Simulation summary

DFT (PBEsol) gives ScZrZn₂(110) (Fm3̄m, cubic) (d_slab = 7.0 Å) a DOS near EF (about ±0.2 eV) of 1.042 states/eV per atom.